First-principles data

1. tetragonal Zn3CoSe4 (No. 115): DFT (r2SCAN) density ρ 5.30 g/cm³, E_hull (compound itself excluded from the hull) 4 meV atom⁻¹, cohesive energy of the solid 3.12 eV atom⁻¹
2. tetragonal ScTaN (No. 129): HSEsol density ρ 9.85 g/cm³, E_hull (compound itself excluded from the hull) 55 meV atom⁻¹
3. monoclinic Rh2Ir2Si3As (No. 14): DFT (r2SCAN) density ρ 10.77 g/cm³, cohesive energy of the solid 5.98 eV atom⁻¹, total density of states (TDOS) at EF 0.19 per eV per atom
4. hexagonal Re7CN2 (No. 187): DFT (r2SCAN) density ρ 18.15 g/cm³, E_hull (compound itself excluded from the hull) 61 meV atom⁻¹, cohesive energy of the solid 7.03 eV atom⁻¹, total density of states (TDOS) at EF 0.62 per eV per atom
5. tetragonal Ge11Sb (No. 115): r2SCAN+rVV10 density ρ 5.33 g/cm³, E_hull (compound itself excluded from the hull) 97 meV atom⁻¹, cohesive energy of the solid 3.86 eV atom⁻¹, total density of states (TDOS) at EF 0.32 per eV per atom
6. K9Hg5TlTe5 (P1): r2SCAN+rVV10 density ρ 5.24 g/cm³, E_hull (compound itself excluded from the hull) 35 meV atom⁻¹, cohesive energy of the solid 2.16 eV atom⁻¹
7. La4Y2O9 (C2/m), no spin: DFT (r2SCAN) density ρ 6.30 g/cm³, cohesive energy of the solid 7.00 eV atom⁻¹
8. Sr3Nd4O9 (C2/m): r2SCANh density ρ 6.14 g/cm³